{"formula": "cubic NiMo", "sg": "Pm3̄m", "xc": "PW91", "calculated band-gap energy [eV]": 0.00}
{"formula": "monoclinic Cd₄Zn₄STe₇", "sg": "Cm", "case": "(100) in-plane biaxial strain of -1%", "xc": "MACE-MPA-0+D3(BJ) (machine-learned potential)", "strain energy E_s [meV/atom]": 0.992, "average in-plane stress (tensile positive) [GPa]": -0.534}